With G0W0@r²SCAN, with spin-orbit coupling where it matters, at 300 K, we obtain for TiHfRa₂O₆ (Fm3̄m, #225) a density-of-states mass of the holes by G0W0 of 2.45 mₑ.

With r²SCAN+rVV10, we obtain for NaAgCd2B2S6 (P1) a volume of 20 Å³/atom.

With HSE06, we obtain for LiBiTe2O8 (C2/c) a calculated band gap of 2.8 eV.

With r²SCAN, we obtain for Zn2PbN (P63/mmc) a magnetic moment of 0.0 μB/atom.